DFT results

Crystal, System, Theory, Remark, Energy change on dissociation at 0 K [eV]
gas-phase dissociation Hf(CH2tBu)Cl3⁺ (rearranged) → HfCl3⁺ + CH2tBu, -, ωB97M-V//ωB97X-D3(BJ), not checked against measurements, 2.28
ReO⁻ + Cl dissociation channel of isolated ReOCl⁻, -, ωB97M-V//ωB97X-D3(BJ), not checked against measurements, 5.26
gas-phase dissociation OsMe⁺ → Os + CH3⁺, -, ωB97M-V//ωB97X-D3(BJ), not checked against measurements, 4.32
the gas-phase dissociation TiCl2(NH2)⁺ → TiCl(NH2)⁺ + Cl, -, ωB97M-V//ωB97X-D3(BJ), not checked against measurements, 3.70
formation of the Br⁺ fragment ion from gaseous PtBr3⁺ by neutral loss of PtBr2, -, ωB97M-V//ωB97X-D3(BJ), not checked against measurements, 3.36
gas-phase dissociation Zn(OH)(acac)⁺ → Zn(acac)⁺ + OH, acac: acetylacetonato, ωB97M-V//ωB97X-D3(BJ), not checked against measurements, 2.41
"Ru(CO)4(N2)⁻(g, loosely bound complex) → Ru(CO)3(N2)⁻(g) + CO(g)", -, ωB97M-V//ωB97X-D3(BJ), not checked against measurements, 1.26
unimolecular dissociation pathway Mg(NCO)2⁻ → NCO⁻ + Mg(NCO) in vacuum, -, ωB97M-V//ωB97X-D3(BJ), not checked against measurements, 2.43
the gas-phase dissociation Ru(CO)4(OH2)⁺ → Ru(CO)4⁺ + H2O, -, ωB97M-V//ωB97X-D3(BJ), not checked against measurements, 0.73
gas-phase dissociation SiCl3(NEtMe)⁺ → SiCl3 + NEtMe⁺ (rearranged), -, ωB97M-V//ωB97X-D3(BJ), not checked against measurements, 0.94
the gas-phase dissociation ReO2(NH2)⁻ → ReO(NH2) + O⁻, -, ωB97M-V//ωB97X-D3(BJ), not checked against measurements, 7.20
gas-phase dissociation SiF2(SMe)⁻ → SiF2⁻ + SMe, -, ωB97M-V//ωB97X-D3(BJ), not checked against measurements, 3.59
gas-phase fragmentation CH2(SiH3)2⁺ → SiH3CH2SiH2⁺ + H with rearrangement of the fragment ion, "parent molecule: 1,3-disilapropane", ωB97M-V//ωB97X-D3(BJ), not checked against measurements, 0.51
reaction Pt(C2H4)(CO)3⁺(g) → Pt(CO)3⁺(g) + C2H4(g), -, ωB97M-V//ωB97X-D3(BJ), not checked against measurements, 1.03
gas-phase dissociation HfF4(PMe3)⁺ → HfF4 + PMe3⁺, -, ωB97M-V//ωB97X-D3(BJ), not checked against measurements, 0.17
gas-phase dissociation SnCl3(OEt)⁺ → SnCl3⁺ + OEt, -, ωB97M-V//ωB97X-D3(BJ), not checked against measurements; a structure keeps a stray imaginary mode; the ion is at best metastable, 1.91
gas-phase dissociation Al(CH2tBu)Cl2⁺ → AlCl2⁺ + CH2tBu, -, ωB97M-V//ωB97X-D3(BJ), not checked against measurements, 2.09
XeF⁺ → F⁺ + Xe (gas phase), -, ωB97M-V//ωB97X-D3(BJ), not checked against measurements, 7.21
the gas-phase dissociation SnFBr3⁺ → SnFBr2⁺ + Br, -, ωB97M-V//ωB97X-D3(BJ), not checked against measurements, 0.97
the gas-phase dissociation Mo(EtCp)(CO)2(NO)⁻ → Mo(EtCp)(CO)2⁻ + NO, -, ωB97M-V//ωB97X-D3(BJ), not checked against measurements, 2.46
the gas-phase dissociation ZrCpH2⁺ → ZrCpH⁺ + H, -, ωB97M-V//ωB97X-D3(BJ), not checked against measurements, 2.67
the gas-phase dissociation MoOF4⁻ → MoOF3⁻ + F, -, ωB97M-V//ωB97X-D3(BJ), not checked against measurements, 5.39
gas-phase dissociation WO2(OH)(OtBu)⁻ → WO2(OH)⁻ + OtBu, -, ωB97M-V//ωB97X-D3(BJ), not checked against measurements, 3.63
the gas-phase dissociation BHFCl⁻ → BFCl⁻ + H, -, ωB97M-V//ωB97X-D3(BJ), not checked against measurements; the ion is at best metastable, 2.78
gas-phase dissociation GeMe2Br2⁻ → GeMe2Br + Br⁻, -, ωB97M-V//ωB97X-D3(BJ), not checked against measurements, 1.27
gas-phase dissociation Ti(OiPr)4⁺ → Ti(OiPr)3⁺ + OiPr, -, ωB97M-V//ωB97X-D3(BJ), not checked against measurements, 1.98
fragmentation of gaseous PtO(OH)⁺ to Pt(OH)⁺ and a neutral O atom, -, ωB97M-V//ωB97X-D3(BJ), "not checked against measurements; unsure, as CCSD(T) disagrees; the double hybrid and the other functionals disagree", 3.23
the gas-phase dissociation InMe2(NSi2H6)⁻ → InMe2 + NSi2H6⁻, -, ωB97M-V//ωB97X-D3(BJ), not checked against measurements, 1.57
the gas-phase dissociation Si(CH2tBu)Cl3⁺ → SiCl3 + CH2tBu⁺ (rearranged), -, ωB97M-V//ωB97X-D3(BJ), not checked against measurements, 0.50
gas-phase dissociation tBu-dad⁺ → (CH3)3CNCHCNC(CH3)3⁺ + H, "parent molecule: 1,4-di-tert-butyl-1,4-diazabutadiene", ωB97M-V//ωB97X-D3(BJ), not checked against measurements; the ion is at best metastable, 1.23
gas-phase dissociation ZrCp(NMe2)2⁻ → ZrCp(NMe2) + NMe2⁻, -, ωB97M-V//ωB97X-D3(BJ), not checked against measurements; a ground state's spin is unsure; more diffuse functions might bind the anion more; the ion is at best metastable, 3.41
unimolecular dissociation pathway ZrF2(OH)⁻ → OH⁻ + ZrF2 in vacuum, -, ωB97M-V//ωB97X-D3(BJ), not checked against measurements; a ground state's spin is unsure, 4.78